Simulation summary

DFT (r2SCAN) run on AuAlSb₄O₁₂ in P2/m, No. 10, -0.8% biaxial strain in the (010) plane (remark: doubtful) finished: DOS within ~0.4 eV of EF = 0.090 states/eV per atom
DFT (PBE) run on Ag-Cu-Sn compound Ag₅CuSn₂ in Pm, No. 6, +3% uniaxial strain along [100] finished: lattice parameter a = 5.304 Å, unit cell dimension b = 4.759 Å, unit-cell parameter c = 5.967 Å, D_calc = 9.265 g/cm^3, average nearest-neighbor distance ⟨dNN⟩ = 2.914 Å, shortest Sn–neighbor distance in the first coordination shell = 2.916 Å